DFT results

| Crystal | Symmetry | Theory | Result |
|---|---|---|---|
| AgBa2Ge3 | Fddd | r²SCAN | electrons per atom (filled shells, Ba 5p) 6.0; band centre from the Fermi level (filled shells, Ba 5p) -13.83 eV; electrons per atom (filled shells, Ag 4d) 9.8; band centre from the Fermi level (filled shells, Ag 4d) -5.22 eV; electrons per atom (filled shells, Ge 4s) 1.5; band centre from the Fermi level (filled shells, Ge 4s) -8.52 eV |
| Ba2Rh3IrSb4 | P-4m2 | r²SCAN | mean Bader basin volume (Ba) 24.6 Å³; mean Bader basin volume (Rh) 21.7 Å³; mean Bader basin volume (Ir) 24.5 Å³; mean Bader basin volume (Sb) 23.3 Å³ |
| HfAgKF6 | P312 | r²SCAN | electron density of states mass 0.71 m_e; effective density of conduction states at 300 K 1.5e+19 per cm³; distance to the next conduction band 2.13 eV; hole density of states mass 41 m_e; effective density of valence states at 300 K 6.6e+21 per cm³; distance to the next valence band 0.00 eV |
| MnSb2H4F16 | P-1 | r2SCAN+U+rVV10 | quadrupole coupling size (Sb) 131 MHz; highest NQR line (Sb) 36.8 MHz |